RPBE//rev-vdW-DF2 gives the decomposition of surface-bound NH3 to surface-bound NH2 and H on Ru(0001) with 5.9 coadsorbed NH per nm² (simulation cell of 1.02 nm² in the surface plane) an ETS − EIS, with the adsorbed reactant as initial state of 1.23 eV and a transition-state energy relative to that on the clean surface, both referenced to the gas phase of 0.24 eV.